Calculated properties

Task: estimate the r²SCAN+U result for Mn₃Ta₂O₈(121) in I4₁/a, tetragonal.
Answer: surface formation energy 0.98 J/m2